1. GaAl2PSb2 (space group P3m1), +3.6% biaxial strain in the (0001) plane: PBEsol energy relative to the unstrained structure 23.38 meV atom⁻¹, average in-plane stress (tensile positive) 3.776 GPa
2. alpha-quartz silicon(IV) oxide (space group #154), under biaxial strain of -1% in the (0001) plane: non-SCC DFTB (tight binding) energy relative to the unstrained structure 0.601 meV atom⁻¹, average in-plane stress (tensile positive) -0.798 GPa
3. monoclinic SrAl4S7 (space group #15), -2% uniaxial strain parallel to [010]: PET-MAD-S 1.6 (machine-learned potential) energy relative to the unstrained structure 1.839 meV atom⁻¹, uniaxial normal stress (compression negative) -1.226 GPa
4. trigonal GaAl5PAs5 (space group #156), under biaxial strain of +1.2% in the (0001) plane: GFN1-xTB (tight binding) energy relative to the unstrained structure 2.727 meV atom⁻¹, average in-plane stress (tensile positive) 1.624 GPa
5. monoclinic NaAgF2 (space group #11), +2% uniaxial strain parallel to [100]: r2SCAN energy relative to the unstrained structure 1.021 meV atom⁻¹, uniaxial normal stress (compression negative) 1.204 GPa
6. PdAuNiSn2 (space group P3m1), +1% biaxial strain in the (10-10) plane: MACE-MPA-0 (machine-learned potential) energy relative to the unstrained structure 1.299 meV atom⁻¹, average in-plane stress (tensile positive) 1.119 GPa
7. L12 Pt3Ag, -0.8% uniaxial strain parallel to [001]: PET-OMat-S (machine-learned potential) energy relative to the unstrained structure 0.289 meV atom⁻¹, uniaxial normal stress (compression negative) -0.718 GPa
8. ZnTe (space group F-43m), -1.5% biaxial strain in the (001) plane, other dimensions held: r2SCAN energy relative to the unstrained structure 4.603 meV atom⁻¹, average in-plane stress (tensile positive) -1.779 GPa
9. rhombohedral InNiF6 (space group #148), +3% uniaxial strain parallel to [0001]: PET-OMat-S (machine-learned potential) energy relative to the unstrained structure 2.185 meV atom⁻¹, uniaxial normal stress (compression negative) 1.813 GPa
10. orthorhombic BaPbLu4O8 (space group #38), under biaxial strain of -1.5% in the (001) plane: CHGNet 0.3.0 (machine-learned potential) energy relative to the unstrained structure 3.665 meV atom⁻¹, average in-plane stress (tensile positive) -2.628 GPa
11. trigonal Na2ThP2 (space group #164), uniaxially strained by +4.5% along [0001], zero transverse strain: LDA+SOC energy relative to the unstrained structure 8.293 meV atom⁻¹, uniaxial normal stress (compression negative) 2.404 GPa
12. rhombohedral Na2MgHgF6 (space group #146), -1% uniaxial strain parallel to [1-100]: r2SCAN energy relative to the unstrained structure 0.243 meV atom⁻¹, uniaxial normal stress (compression negative) -0.586 GPa
13. tetragonal Li2GeMoN4 (space group #82), under biaxial strain of +2% in the (001) plane, other dimensions fixed: PET-OMAD-S (machine-learned potential) energy relative to the unstrained structure 4.758 meV atom⁻¹, average in-plane stress (tensile positive) 3.134 GPa
14. cubic copper(I) tetracyanoborate (space group #215), under biaxial strain of +1.2% in the (111) plane: PET-OMAD-S (machine-learned potential) energy relative to the unstrained structure 0.336 meV atom⁻¹, average in-plane stress (tensile positive) 0.529 GPa
15. orthorhombic CsRb2MgBr5 (space group #71), under biaxial strain of -0.75% in the (100) plane: PET-MAD-S 1.6+D3(BJ) (machine-learned potential) energy relative to the unstrained structure 0.556 meV atom⁻¹, average in-plane stress (tensile positive) -0.326 GPa
16. rhombohedral Pb4SnSTe4 (space group #166), under biaxial strain of -1% in the (10-10) plane: PET-OMAD-S (machine-learned potential) energy relative to the unstrained structure 1.000 meV atom⁻¹, average in-plane stress (tensile positive) -0.521 GPa